DFT results

1. RbMnF4·H2O (C2/c), (11-1)-oriented surface, terminated by H over Rb, from the bulk band edges: r2SCAN+U electron affinity 3.38 eV
2. β-AuSe (C2/m), (100)-oriented surface, terminated by Se over 2 Au: r2SCAN+rVV10 mean tensile surface stress (τ11 + τ22)/2 0.5 N/m